Simulation summary

r2SCAN-D4//ωB97X-D3(BJ) predicts that the gas-phase dissociation NHEt → CH2=NH + CH3 (parent molecule: ethylaminyl radical) (remark: not checked against measurements) has a bond dissociation energy at 0 K of 0.94 eV. r2SCAN-D4//ωB97X-D3(BJ) predicts that the gas-phase dissociation AlH(SMe) → Al(SMe) + H (remark: not checked against measurements) has a bond dissociation energy at 0 K of 2.04 eV.